DFT results

1. monoclinic HfO2 (space group #14), complex of titanium at the hafnium position and barium at the hafnium position: hybrid DFT (HSE06) metastable transition level above valence band (-1/-2) 1.56 eV, metastable transition level below conduction band (-1/-2) 4.13 eV